Calculated properties

With r²SCAN, we obtain for InNb6Te (Pm-3) a computed energy band gap of 0.0 eV.

Calculations on SrLiH2I (I4mm) with r²SCAN yield a mean atomic volume of 22 A^3/atom.

With r²SCAN, we obtain for scheelite-type thorium orthogermanate an electron DOS mass of 0.71 m_e, an effective electron mass m_n* in the direction of lowest mass of 0.69 m_e, an electron effective mass in the heaviest direction of 0.79 m_e, a splitting between the lowest and next conduction bands at the conduction band minimum of 0.90 eV, a m*_DOS,h of 9.23 m_e and a smallest principal effective mass of holes of 2.75 m_e.

With phonons alone in r2SCAN, at 300 K, we obtain for half-Heusler NiMgSb (F-43m) a r2SCAN electron mean free path at 300 K of 13.0 nm.

Calculations on AlI5 (P63/mcm) with r²SCAN yield a lowest principal plasma energy of 0.63 eV, a solar-weighted absorptance of a planar surface of 68 %, a −ε′/ε″ (633 nm) of 0.00, a reflectivity at 633 nm of 37 % and a luminous transmittance in daylight (10 nm film) of 92 %.

With r2SCAN+rVV10 with independent particles and r2SCAN+rVV10's gap, where absorption reaches 1 per μm, we obtain for cubic cesium hexabromostannate(IV) an E(α = 1 μm⁻¹) of 2.09 eV.

With a learned potential, on a structure that the potential relaxed and DFT didn't, we obtain for MgSiB (P-6m2) an equilibrium volume V_0 from ML force field relaxation only (no DFT relaxation) of 13.70 A^3/atom, a MLIP formation energy (MLIP-relaxed structure, no DFT relaxation) of 0.026 eV/atom and an energy relative to competing phases from a machine-learning potential, on a geometry optimized with the potential but not with DFT of 173 meV/atom.

With r2SCAN+rVV10, we obtain for NbLiI2Cl6 (P2/m) (remark: without LO-TO splitting) a maximum zone-center phonon frequency (no LO-TO splitting) of 370 1/cm.

Calculations on Zr(SCN)2S (P1) with r2SCAN+rVV10 yield a D_calc of 2.45 g cm⁻³ and an atomization energy per atom of 5.41 eV/atom.

With HSE06, we obtain for Ca(N3)2 (calcium diazide) (Fddd) a magnetic moment of 0.0 μB/atom.

With r2SCAN+rVV10, we obtain for NbO2(ClO2) (Cc) a D_calc of 3.74 g cm⁻³, an energy relative to competing phases of 224 meV/atom and an atomization energy per atom of 4.78 eV/atom.

With anisotropic Eliashberg theory in PBEsol, we obtain for CuY4S3 (I4/mmm) an anisotropic Eliashberg T_c of 0.3 K.